Calculated properties

Task: estimate the r2SCAN+rVV10 result for tetragonal La₂InO₂ in I4/mmm.
Answer: K0 58 GPa

Q: What does r2SCAN give for trigonal Rb₂Ti₆O₆N₃ in P3̄1m?
A: The K0 is 137 GPa.

Task: estimate the r2SCAN+rVV10 result for orthorhombic Cs₅LaBi₄Te₁₀ in Cmcm.
Answer: K0 28 GPa

Task: estimate the r2SCAN result for NaAg3Ge2O6 in C2/m.
Answer: K0 140 GPa

Task: estimate the r2SCAN+rVV10 result for triclinic LaBi₂₂MoAs₈Se₂₄ in P1.
Answer: K0 33 GPa

Q: What does r2SCAN give for orthorhombic PaMnGe in Pnma?
A: The K0 is 100 GPa.

Task: estimate the r2SCAN result for GaTi4N3 in P63/mmc.
Answer: K0 217 GPa

Q: What does PBEsol give for orthorhombic Ti₂NbN₄ in Cmmm?
A: The K0 is 219 GPa.

Task: estimate the r2SCAN+rVV10 result for tetragonal Rb₂Ta₃Ru₈In₂Sn₅ in P4/mmm.
Answer: K0 121 GPa

Task: estimate the r2SCAN result for PtTi9O20 in P21212.
Answer: K0 231 GPa

Q: What does r2SCAN give for Ti5Au4 in C2/m?
A: The K0 is 145 GPa.

Q: What does r2SCAN+rVV10 give for InGa2AlO6 in Pna21?
A: The K0 is 169 GPa.